Simulation summary

| Formula | Space group | Case | Functional | Remark | Result |
|---|---|---|---|---|---|
| CuLi2As | P63/mmc | after r2SCAN structural relaxation | PBEsol + Boltzmann transport with a constant mean free path | the same calculation in r2SCAN missed its lab check; so anisotropic that a polycrystal's value can lie far from the mean | ordinary weak-field Hall coefficient at 295 K (negative if electron-like) (field along a) -23.9 ×10⁻¹⁰ m³/C; ordinary weak-field Hall coefficient at 295 K (negative if electron-like) (field along c) 33.3 ×10⁻¹⁰ m³/C; ordinary weak-field Hall coefficient at 295 K (negative if electron-like) (averaged over directions) -4.83 ×10⁻¹⁰ m³/C |
| Pb3AgZr5 | P63/mcm | after r2SCAN structural relaxation | PBEsol + Boltzmann transport with a constant mean free path | the same calculation in r2SCAN missed its lab check; the mean Hall coefficient's sign depends on the scattering that is assumed; so anisotropic that a polycrystal's value can lie far from the mean | ordinary weak-field Hall coefficient at 295 K (negative if electron-like) (field along a) -0.106 ×10⁻¹⁰ m³/C; ordinary weak-field Hall coefficient at 295 K (negative if electron-like) (field along c) 6.58 ×10⁻¹⁰ m³/C; ordinary weak-field Hall coefficient at 295 K (negative if electron-like) (averaged over directions) 2.12 ×10⁻¹⁰ m³/C |
| CrB-type SrGe | Cmcm | r2SCAN structure, axes c < a < b | r2SCAN + spin-orbit coupling + Boltzmann transport with a constant relaxation time | the same calculation in r2SCAN missed its lab check on Hall coefficients for a constant mean free path; so anisotropic that a polycrystal's value can lie far from the mean | ordinary weak-field Hall coefficient at 295 K (negative if electron-like) (field along a) -7.13 ×10⁻¹⁰ m³/C; ordinary weak-field Hall coefficient at 295 K (negative if electron-like) (field along b) 13.0 ×10⁻¹⁰ m³/C; ordinary weak-field Hall coefficient at 295 K (negative if electron-like) (field along c) -9.69 ×10⁻¹⁰ m³/C; ordinary weak-field Hall coefficient at 295 K (negative if electron-like) (averaged over directions) -1.27 ×10⁻¹⁰ m³/C |
| OsHfSi | Ima2 | structure optimized with r2SCAN, axes chosen so that b > a > c | r2SCAN + spin-orbit coupling + Boltzmann transport with a constant relaxation time | the same calculation in r2SCAN missed its lab check on Hall coefficients for a constant mean free path; so anisotropic that a polycrystal's value can lie far from the mean | ordinary weak-field Hall coefficient at 295 K (negative if electron-like) (field along a) 5.33 ×10⁻¹⁰ m³/C; ordinary weak-field Hall coefficient at 295 K (negative if electron-like) (field along b) 3.56 ×10⁻¹⁰ m³/C; ordinary weak-field Hall coefficient at 295 K (negative if electron-like) (field along c) -5.60 ×10⁻¹⁰ m³/C; ordinary weak-field Hall coefficient at 295 K (negative if electron-like) (averaged over directions) 1.10 ×10⁻¹⁰ m³/C |
| In4La3Ge | I4/mcm | after r2SCAN structural relaxation | HSE06 + Boltzmann transport with a constant relaxation time | the same calculation in r2SCAN missed its lab check on Hall coefficients for a constant mean free path; the mean Hall coefficient's sign depends on the scattering that is assumed | ordinary weak-field Hall coefficient at 295 K (negative if electron-like) (field along a) -6.84 ×10⁻¹⁰ m³/C; ordinary weak-field Hall coefficient at 295 K (negative if electron-like) (field along c) 4.12 ×10⁻¹⁰ m³/C; ordinary weak-field Hall coefficient at 295 K (negative if electron-like) (averaged over directions) -3.19 ×10⁻¹⁰ m³/C |
| MoB | I41/amd | r2SCAN structure | PBEsol + Boltzmann transport with a constant mean free path | the same calculation in r2SCAN missed its lab check | ordinary weak-field Hall coefficient at 295 K (negative if electron-like) (field along a) -1.57 ×10⁻¹⁰ m³/C; ordinary weak-field Hall coefficient at 295 K (negative if electron-like) (field along c) -0.829 ×10⁻¹⁰ m³/C; ordinary weak-field Hall coefficient at 295 K (negative if electron-like) (averaged over directions) -1.32 ×10⁻¹⁰ m³/C |
| AuLa | Cmcm | axes a < c < b | RPBE + Boltzmann transport with electron-phonon scattering | the same calculation in r2SCAN missed its lab check on Hall coefficients for a constant mean free path | ordinary weak-field Hall coefficient at 295 K (negative if electron-like) (field along a) -3.02 ×10⁻¹⁰ m³/C; ordinary weak-field Hall coefficient at 295 K (negative if electron-like) (field along b) -3.46 ×10⁻¹⁰ m³/C; ordinary weak-field Hall coefficient at 295 K (negative if electron-like) (field along c) -2.91 ×10⁻¹⁰ m³/C; ordinary weak-field Hall coefficient at 295 K (negative if electron-like) (averaged over directions) -3.13 ×10⁻¹⁰ m³/C; phonon-limited Hall mobility at 295 K (from the means over directions) 12 cm²/(V s) |
| fcc barium | - | - | PBEsol + Boltzmann transport with electron-phonon scattering | the same calculation in r2SCAN missed its lab check on Hall coefficients for a constant mean free path; the lattice has imaginary phonons at 295 K in one or more functionals | ordinary weak-field Hall coefficient at 295 K (negative if electron-like) 13.6 ×10⁻¹⁰ m³/C; phonon-limited Hall mobility at 295 K 27 cm²/(V s) |
| In3Pd2 | P-3m1 | after r2SCAN structural relaxation | r2SCAN + Boltzmann transport with a constant mean free path | this method missed its lab check | ordinary weak-field Hall coefficient at 295 K (negative if electron-like) (field along a) 2.27 ×10⁻¹⁰ m³/C; ordinary weak-field Hall coefficient at 295 K (negative if electron-like) (field along c) 2.77 ×10⁻¹⁰ m³/C; ordinary weak-field Hall coefficient at 295 K (negative if electron-like) (averaged over directions) 2.44 ×10⁻¹⁰ m³/C |
| AuNi3Si6 | R-3m | after r2SCAN structural relaxation | r2SCAN + spin-orbit coupling + Boltzmann transport with a constant relaxation time | the same calculation in r2SCAN missed its lab check on Hall coefficients for a constant mean free path; so anisotropic that a polycrystal's value can lie far from the mean | ordinary weak-field Hall coefficient at 295 K (negative if electron-like) (field along a) 4.28 ×10⁻¹⁰ m³/C; ordinary weak-field Hall coefficient at 295 K (negative if electron-like) (field along c) 2.66 ×10⁻¹⁰ m³/C; ordinary weak-field Hall coefficient at 295 K (negative if electron-like) (averaged over directions) 3.74 ×10⁻¹⁰ m³/C |
| epsilon-ZrH2 | I4/mmm | - | RPBE + Boltzmann transport with electron-phonon scattering | the same calculation in r2SCAN missed its lab check on Hall coefficients for a constant mean free path | ordinary weak-field Hall coefficient at 295 K (negative if electron-like) (field along a) -5.56 ×10⁻¹⁰ m³/C; ordinary weak-field Hall coefficient at 295 K (negative if electron-like) (field along c) -13.0 ×10⁻¹⁰ m³/C; ordinary weak-field Hall coefficient at 295 K (negative if electron-like) (averaged over directions) -8.03 ×10⁻¹⁰ m³/C; phonon-limited Hall mobility at 295 K (from the means over directions) 51 cm²/(V s) |
| NiLa | Cmcm | relaxed using the r2SCAN functional, a the shortest axis and b the longest | LAK + Boltzmann transport with a constant relaxation time | the same calculation in r2SCAN missed its lab check on Hall coefficients for a constant mean free path; so anisotropic that a polycrystal's value can lie far from the mean | ordinary weak-field Hall coefficient at 295 K (negative if electron-like) (field along a) -2.13 ×10⁻¹⁰ m³/C; ordinary weak-field Hall coefficient at 295 K (negative if electron-like) (field along b) 0.018 ×10⁻¹⁰ m³/C; ordinary weak-field Hall coefficient at 295 K (negative if electron-like) (field along c) -1.07 ×10⁻¹⁰ m³/C; ordinary weak-field Hall coefficient at 295 K (negative if electron-like) (averaged over directions) -1.06 ×10⁻¹⁰ m³/C |
| gamma-titanium aluminide | - | - | PBEsol + Boltzmann transport with electron-phonon scattering | the same calculation in r2SCAN missed its lab check on Hall coefficients for a constant mean free path | ordinary weak-field Hall coefficient at 295 K (negative if electron-like) (field along a) -1.23 ×10⁻¹⁰ m³/C; ordinary weak-field Hall coefficient at 295 K (negative if electron-like) (field along c) -0.178 ×10⁻¹⁰ m³/C; ordinary weak-field Hall coefficient at 295 K (negative if electron-like) (averaged over directions) -0.881 ×10⁻¹⁰ m³/C; phonon-limited Hall mobility at 295 K (from the means over directions) 4.7 cm²/(V s) |
| CoVB3 | Cmcm | structure optimized with r2SCAN, axes chosen so that b > a > c | HSE06 + Boltzmann transport with a constant relaxation time | the same calculation in r2SCAN missed its lab check on Hall coefficients for a constant mean free path; the mean Hall coefficient's sign depends on the scattering that is assumed; so anisotropic that a polycrystal's value can lie far from the mean | ordinary weak-field Hall coefficient at 295 K (negative if electron-like) (field along a) -0.327 ×10⁻¹⁰ m³/C; ordinary weak-field Hall coefficient at 295 K (negative if electron-like) (field along b) -0.637 ×10⁻¹⁰ m³/C; ordinary weak-field Hall coefficient at 295 K (negative if electron-like) (field along c) 3.32 ×10⁻¹⁰ m³/C; ordinary weak-field Hall coefficient at 295 K (negative if electron-like) (averaged over directions) 0.785 ×10⁻¹⁰ m³/C |
| Pd2SrAs2 | I4/mmm | after r2SCAN structural relaxation | r2SCAN + Boltzmann transport with a constant relaxation time | this method missed its lab check on Hall coefficients for a constant mean free path; a component's sign depends on the scattering that is assumed | ordinary weak-field Hall coefficient at 295 K (negative if electron-like) (field along a) 0.116 ×10⁻¹⁰ m³/C; ordinary weak-field Hall coefficient at 295 K (negative if electron-like) (field along c) -0.764 ×10⁻¹⁰ m³/C; ordinary weak-field Hall coefficient at 295 K (negative if electron-like) (averaged over directions) -0.177 ×10⁻¹⁰ m³/C |
| Nd2CuO4-type PdLa2O4 | - | after r2SCAN structural relaxation | LAK + Boltzmann transport with a constant mean free path | the same calculation in r2SCAN missed its lab check; it has a gap, or nearly one, in some functional, so may be no metal; the mean Hall coefficient's sign depends on the scattering that is assumed; may not be converged; so anisotropic that a polycrystal's value can lie far from the mean; numerically unsure, as it hardly conducts in one direction | ordinary weak-field Hall coefficient at 295 K (negative if electron-like) (field along a) 66.2 ×10⁻¹⁰ m³/C; ordinary weak-field Hall coefficient at 295 K (negative if electron-like) (field along c) -3.22 ×10⁻¹⁰ m³/C; ordinary weak-field Hall coefficient at 295 K (negative if electron-like) (averaged over directions) 43.0 ×10⁻¹⁰ m³/C |
| RuNbP | Pnma | r²SCAN meta-GGA geometry, axes labelled c, a, b from longest to shortest | r2SCAN + Boltzmann transport with a constant mean free path | this method missed its lab check; the bands' parts of the mean Hall coefficient nearly cancel, so unequal scattering could change even its sign; so anisotropic that a polycrystal's value can lie far from the mean | ordinary weak-field Hall coefficient at 295 K (negative if electron-like) (field along a) 10.4 ×10⁻¹⁰ m³/C; ordinary weak-field Hall coefficient at 295 K (negative if electron-like) (field along b) -5.92 ×10⁻¹⁰ m³/C; ordinary weak-field Hall coefficient at 295 K (negative if electron-like) (field along c) -7.45 ×10⁻¹⁰ m³/C; ordinary weak-field Hall coefficient at 295 K (negative if electron-like) (averaged over directions) -0.978 ×10⁻¹⁰ m³/C |
| LiTl | Pm-3m | r2SCAN structure | r2SCAN + spin-orbit coupling + Boltzmann transport with a constant relaxation time | the same calculation in r2SCAN missed its lab check on Hall coefficients for a constant mean free path | ordinary weak-field Hall coefficient at 295 K (negative if electron-like) -0.377 ×10⁻¹⁰ m³/C |
| Ti2P | P-62m | after r2SCAN structural relaxation | HSE06 + Boltzmann transport with a constant relaxation time | the same calculation in r2SCAN missed its lab check on Hall coefficients for a constant mean free path | ordinary weak-field Hall coefficient at 295 K (negative if electron-like) (field along a) -7.33 ×10⁻¹⁰ m³/C; ordinary weak-field Hall coefficient at 295 K (negative if electron-like) (field along c) -1.51 ×10⁻¹⁰ m³/C; ordinary weak-field Hall coefficient at 295 K (negative if electron-like) (averaged over directions) -5.39 ×10⁻¹⁰ m³/C |
| Zn4La | Cmcm | structure optimized with r2SCAN, axes chosen so that b > a > c | r2SCAN + Boltzmann transport with a constant mean free path | this method missed its lab check; the bands' parts of the mean Hall coefficient nearly cancel, so unequal scattering could change even its sign | ordinary weak-field Hall coefficient at 295 K (negative if electron-like) (field along a) 0.736 ×10⁻¹⁰ m³/C; ordinary weak-field Hall coefficient at 295 K (negative if electron-like) (field along b) -1.46 ×10⁻¹⁰ m³/C; ordinary weak-field Hall coefficient at 295 K (negative if electron-like) (field along c) -2.98 ×10⁻¹⁰ m³/C; ordinary weak-field Hall coefficient at 295 K (negative if electron-like) (averaged over directions) -1.23 ×10⁻¹⁰ m³/C |
| CsCl-type MgPd | Pm-3m | r2SCAN structure | PBEsol + Boltzmann transport with a constant relaxation time | the same calculation in r2SCAN missed its lab check on Hall coefficients for a constant mean free path; the lattice has imaginary phonons at 295 K in one or more functionals | ordinary weak-field Hall coefficient at 295 K (negative if electron-like) -0.157 ×10⁻¹⁰ m³/C |
| Sn2Au7Rb4 | R-3m | after r2SCAN structural relaxation | r2SCAN + spin-orbit coupling + Boltzmann transport with a constant relaxation time | the same calculation in r2SCAN missed its lab check on Hall coefficients for a constant mean free path | ordinary weak-field Hall coefficient at 295 K (negative if electron-like) (field along a) -3.25 ×10⁻¹⁰ m³/C; ordinary weak-field Hall coefficient at 295 K (negative if electron-like) (field along c) -30.0 ×10⁻¹⁰ m³/C; ordinary weak-field Hall coefficient at 295 K (negative if electron-like) (averaged over directions) -12.2 ×10⁻¹⁰ m³/C |
| In2Pd8Se | P4/mmm | after r2SCAN structural relaxation | r2SCAN + spin-orbit coupling + Boltzmann transport with a constant relaxation time | the same calculation in r2SCAN missed its lab check on Hall coefficients for a constant mean free path | ordinary weak-field Hall coefficient at 295 K (negative if electron-like) (field along a) 1.29 ×10⁻¹⁰ m³/C; ordinary weak-field Hall coefficient at 295 K (negative if electron-like) (field along c) 3.06 ×10⁻¹⁰ m³/C; ordinary weak-field Hall coefficient at 295 K (negative if electron-like) (averaged over directions) 1.88 ×10⁻¹⁰ m³/C |
| tetragonal yttrium dicarbide | - | after r2SCAN structural relaxation | r2SCAN + spin-orbit coupling + Boltzmann transport with a constant mean free path | the same calculation in r2SCAN missed its lab check | ordinary weak-field Hall coefficient at 295 K (negative if electron-like) (field along a) -2.41 ×10⁻¹⁰ m³/C; ordinary weak-field Hall coefficient at 295 K (negative if electron-like) (field along c) -2.04 ×10⁻¹⁰ m³/C; ordinary weak-field Hall coefficient at 295 K (negative if electron-like) (averaged over directions) -2.28 ×10⁻¹⁰ m³/C |